Simulation summary

| compound | symmetry | method | remark | energy of mixing ΔE_mix (reference states: ZnSnSb2 and ZnSnP2, both in space group I-42d) [meV per atom] |
|---|---|---|---|---|
| ZnSnSbP | Cc | PBE0 | doubtful: it includes the strain energy of another functional's geometry | 27.15 |